Computed values

Q: What does PET-OMat-S (machine-learned potential) give for B3P2As (Pmm2)?
A: The formation energy per atom is -0.3 eV/atom.